Simulation summary

rev-vdW-DF2 gives Al(N(CH3)2)I2 adsorbed on Al-terminated Al3Ti(110) a nearest-neighbour Al_ads–Ti_surf distance of 2.74 Å, a shortest bond from adsorbate Al to surface Al of 2.80 Å, a nearest-neighbour N_ads–Al_surf distance of 2.02 Å, a nearest-neighbour I_ads–Al_surf distance of 2.78 Å, an Al–N bond length in the adsorbate of 2.00 Å and a C–N bond length in the adsorbate of 1.48 Å.
rev-vdW-DF2 predicts that AlBr2 adsorbed on an aluminum-terminated γ-TiAl(110) slab has a nearest-neighbour Al_ads–Ti_surf distance of 2.57 Å, a shortest bond from adsorbate Al to surface Al of 2.84 Å, a nearest-neighbour Br_ads–Al_surf distance of 2.79 Å and an Al–Br bond length in the adsorbate of 2.42 Å.